First-principles data

[r2SCAN] CdTe in F-43m, Na on Cd's site at the Cd core of the Frank partial of interstitial type, Burgers vector 1/3⟨111⟩, line along ⟨110⟩, fault plane (111), lowest core structure found, one defect per 18.5 Å of line (remark: not checked against measurements; includes the potential of a charged line, which depends on the cell): transition level above the bulk valence band (+1/-1, at the core) = 0.97 eV
[r2SCAN] Si in Fd-3m, cubic, O substituting for Si at the Lomer dislocation, Burgers vector 1/2⟨110⟩, line along ⟨110⟩, glide plane (001), core structure: 5/7 ring, one defect per 15.4 Å of line (remark: not checked against measurements; the crystal between the cell's cores is strongly sheared): transition level above the bulk valence band (0/-1, in the bulk) = 0.55 eV
[HSE06 on r2SCAN geometries] GaAs in F-43m, Si on Ga's site at the As core of the Frank partial of vacancy type, Burgers vector 1/3⟨111⟩, line along ⟨110⟩, fault plane (111), lowest core structure found, one defect per 16.0 Å of line (remark: not checked against measurements; includes the potential of a charged line, which depends on the cell): transition level above the bulk valence band (+1/-1, at the core) = 0.92 eV
[HSE06 on r2SCAN geometries] SiC in P63mc, Mo on Si's site at the Si core of the basal 90° Shockley partial, 4H polytype, Burgers vector 1/3⟨1-100⟩, line along ⟨11-20⟩, glide plane (0001), core structure: glide set, with the single-period reconstruction, one defect per 12.3 Å of line (remark: not checked against measurements): transition level above the bulk valence band (0/-1, in the bulk) = 3.08 eV
[r2SCAN] GaP in F-43m, cubic, Si substituting for P at the Ga core of the Lomer edge dislocation, Burgers vector 1/2⟨110⟩, line along ⟨110⟩, glide plane (001), core structure: 5/7 ring, one defect per 15.4 Å of line (remark: not checked against measurements; includes the potential of a charged line, which depends on the cell; the crystal between the cell's cores is strongly sheared): transition level above the bulk valence band (+1/0, at the core) = 0.41 eV, transition level above the bulk valence band (0/-1, at the core) = 0.41 eV